Calculated properties

orthorhombic SrAl2Te2Se2 (Cccm, orthorhombic) | r2SCAN+rVV10 | volumetric mass density 4.37 g/cc | decomposition energy (negative if stable) 27 meV atom⁻¹ | cohesive energy 4.04 eV/atom